Q: What does r2SCAN meta-GGA give for a neutral Ga-on-As antisite (site 1 of 3) in Ga3As2Sb (P-4m2) (24-atom cell)?
A: The mean outward shift of the defect site's first shell of neighbours is -0.009 Å and the largest shift of a host atom is 0.027 Å.